crystal	symmetry	case	method	result
RuTa$_2$(001)	I4/mmm	4.8 Å film	r2SCAN+SOC	density of states within about 0.2 eV of the Fermi energy 1.246 states/eV per atom
KLiTe$_2$Zn	C2/m	-	DFT-PBEsol	unit-cell edge length a 14.18 Å; lattice constant b 4.384 Å; c 10.92 Å; density 4.235 g/cc; average nearest-neighbor distance 2.824 Å; angle β between the conventional lattice vectors a and c 122.1 °
ScHf3Zn8	P3m1	neutral Zn vacancy (site 2 of 4), 36-atom cell, from the pure elements	SevenNet-l3i5 (machine-learned potential)	defect formation energy 1.6 eV
Se$_4$SiY$_5$(100)	I4/m	9.0 Å film	DFT-HSE06	calculated band gap 0.0 eV
beta-CNb$_2$	-	Cd atom occupying a Nb lattice site, 1 in 18	DFT-PBEsol	energy of substitution 3.5 eV
AlMgNi$_2$(110)	Fm$\bar{3}$m	4.1 Å film	DFT-HSE06	work function φ 3.8 eV
Hf$_4$InMgN$_2$(11$\bar{2}$0)	P$\bar{6}$m2	4.8 Å film	DFT-r2SCAN	γ$_{surf}$ 1.8 J/m2
Zr3In	I4/mmm	Ta substituting for Zr (site 1 of 2), 1 in 27	DFT-HSE06	density of states within about 0.4 eV of the Fermi energy 0.703 states/eV per atom